Calculated properties

gallium zinc oxide (amorphous, 5 Ga per 1 Zn), Ga atom (bonded to 4 O; to 5 O without the defect; 3.69 Å from the defect) at an O vacancy with one H 3.9 Å away (charge -1; as H on metal; the missing O was bonded to 2 Ga and 2 Zn; the metals nearest to the vacant site are Ga at 1.4 Å, Ga at 1.7 Å, Ga at 2.1 Å, Ga at 3.0 Å and Ga at 3.6 Å); HSE06 on r2SCAN geometries (remark: such values missed their lab check; a learned potential made the glass; metals trap two of the electrons); quadrupole coupling C_Q of ⁷¹Ga: -19.1 MHz
bare monoclinic ZrO2(-111), reaction Ti(NMe2)4 → Ti(NMe2)3* + NMe2* (dissociative adsorption), 1.33 nm² cell; r2SCAN+rVV10; highest occupied level of the slab (before the step, relative to vacuum): -6.88 eV; lowest unoccupied level of the slab (before the step, relative to vacuum): -2.72 eV; change in the cell's outward dipole (at the transition state, from the surface before the step): 0.66 e Å
anatase (TiO<sub>2</sub>), N<sub>O</sub> center, net magnetization 2 μB (q = +3), 1 μB (q = +2), metastable geometry for q = +3; HISS (remark: one charge is never the lowest (negative U)); mass-weighted displacement ΔQ between the charge states (+3/+2): 4.80 amu^½ Å; largest displacement of an atom between the charge states (+3/+2): 0.79 Å
pre-reaction complex of the gas-phase protolysis Ti(OH)<sub>3</sub>Cl + H<sub>2</sub>O → Ti(OH)<sub>4</sub> + HCl, spin-zero state; ωB97M-V//ωB97X-D3(BJ) (remark: not checked against measurements); enthalpy at 298 K relative to the separated reactants: -37.1 kJ/mol
α-cristobalite SiO2(101) with 4.9 single silanols per nm², band of the skeletal bend at C bonded to three C and N (mixed with the skeletal bend at Mo bonded to three N and O; rock of CH3 bonded to C; one mode per cell) at the reacting site after the step O-H* + Mo(NtBu)2(NMe2)2 → O-Mo(NtBu)2(NMe2)* + HNMe2, 1.6 nm² cell; rev-vdW-DF2 (remark: such values missed their lab check in r2SCAN+rVV10; the product may have lower forms); harmonic wavenumber: 454 cm-1
unsupported 6-cation-layer HfO<sub>2</sub> (-111) slab cleaved from the monoclinic P21/c phase, with 2 H2O taken up on each face, doped with 1 Si for Hf per 44 Å² cell, dopants in the outermost cation layer; PBEsol on r2SCAN+rVV10 geometries (remark: not checked against measurements; includes a lasting rearrangement of the host); solution energy (taking up α-cristobalite and giving off monoclinic HfO2): 0.731 eV per Si
clean Pd(111), reaction Ti(NMe2)4 → Ti(NMe2)3* + NMe2* (dissociative adsorption), surface cell area 1.05 nm²; rev-vdW-DF2//r2SCAN+rVV10 (remark: r2SCAN+rVV10 missed its lab check on barriers; crowded by its periodic images; its electronic state is in doubt; the saddle may be that of another motion); activation barrier (from the adsorbed state): 0.73 eV; transition-state energy (relative to the separated reactants): -1.76 eV; reverse barrier: 0.01 eV; overall barrier (largest rise from any state to a later one): 0.73 eV
Nb (Im-3m), F migration by the interstitial mechanism, under 1 bar of F2, as if the solution stayed dilute and no compound formed; r2SCAN + harmonic transition-state theory (remark: not checked against measurements; beyond the dilute limit, so only a formal value); log10 of the permeability in atoms/(m s) (100 °C): 41.5; log10 of the permeability in atoms/(m s) (400 °C): 31.0; log10 of the permeability in atoms/(m s) (800 °C): 26.2
tetragonal PbTiO<sub>3</sub> (P4mm), Sr<sub>Pb</sub> center; DD-RSH-CAM; only stable charge: 0.00 e
vacant oxygen site near the boundary between (11-20)-oriented ZnO and its amorphous Al<sub>2</sub>O<sub>3</sub> overlayer, 4.2 Å from interface 2 in a-Al<sub>2</sub>O<sub>3</sub>, coordinated by 3 Al; TASK (remark: one site in one model; one charge is only metastable; not converged with the cell's size; a lower structure may be missing; the same calculation in HSE06 missed its lab check); transition level above valence band of ZnO (+2/+1): 4.40 eV; transition level above valence band of ZnO (+2/0): 3.21 eV
Hf<sub>0.5</sub>Zr<sub>0.5</sub>O<sub>2</sub>:Ti (12.5 cat%) in the monoclinic P21/c phase, in-plane cell vectors of the polar phase's (111) plane scaled by -2% biaxial strain, own orientation of lowest energy, one special quasi-random Hf<sub>14</sub>Zr<sub>14</sub>Ti<sub>4</sub>O<sub>64</sub> cell; r²SCAN (remark: not checked against measurements; the monoclinic phase is strongly distorted); mean static permittivity (at fixed strain): 25.6; static permittivity normal to the film (at fixed strain, with its long axis at about 55° to the film's normal, its twofold axis at about 55° to the film's normal and the normal within its acute angle): 24.7; mean optical permittivity: 4.90; lowest principal static permittivity (at fixed strain): 16.9; middle principal static permittivity (at fixed strain): 26.2; highest principal static permittivity (at fixed strain): 33.8
indium gallium oxide (amorphous, 1 In per 2 Ga), Ga atom (bonded to 4 O; 2.95 Å from the defect) at an O vacancy holding two H (charge +2; as one H on metal and a hydroxyl; the missing O was bonded to 3 Ga; nearest metals Ga at 2.0 Å, Ga at 2.1 Å, Ga at 2.3 Å, Ga at 2.8 Å and Ga at 3.1 Å); HSE06 on r2SCAN geometries (remark: such values missed their lab check; a learned potential made the glass; the sign means little, as η is near 1); quadrupole coupling C_Q of ⁷¹Ga: -19.1 MHz
Co(CO)<sub>3</sub>(NO) adsorbate on the CoAl(110) slab with mixed Al–Co termination and a pre-existing adlayer of 4.4 CO units per nm², 0.91 nm² surface supercell; optB88-vdW//rev-vdW-DF2 (remark: the same calculation in rev-vdW-DF2 missed its lab check on clean surfaces; an adsorbed state may be short-lived); change in adsorption energy from the clean surface (positive if weaker): 0.24 eV
previously adsorbate-free (110) face of rutile-structure SnO<sub>2</sub> in which 2 fluorine atoms take the place of each of 7.0 oxygen atoms per nm², reaction O(surface) + 2 HF(g) → 2 F(surface) + H2O(g), surface unit cell of 1.29 nm²; r2SCAN+rVV10 (remark: not checked against measurements; a rebuilt layer, which a real surface needn't reach; sensitive to the slab's thickness); mean reaction energy (from zero up to this coverage): -1.35 eV; mean reaction energy (from 4.7 per nm² up to this coverage): -0.35 eV
stibnite Sb2S3 (Pnma), Ba on Sb's site, on the 4c site with 6 S neighbours at a mean 2.84 Å; DD-RSH-CAM (remark: this method missed its lab check); highest stable charge: 1 e; lowest stable charge: -1 e
In-O bond breaking by HF<sub>2</sub>⁻(aq) in In<sub>2</sub>O<sub>3</sub> modeled as an InF<sub>2</sub>(H<sub>2</sub>O)-OIn(OH)<sub>2</sub>(H<sub>2</sub>O) cluster, plus 3 explicit H2O, etchant conc. 1 M, route beginning with attachment of the incoming group to the metal; r2SCAN-D4/SMD//B3LYP-D4 (remark: this method missed its lab check; the change with temperature is unreliable; the metal has fewer neighbors than in many solids, so may react far more easily than its film; the metal may hold too few waters; ωB97M-V's barriers on metals are below measured ones; forms with a further bridge, which can be much lower, were left out); log10 of the Eyring rate per bond in s⁻¹ (80 °C, 1 mol/L of etchant): 6.4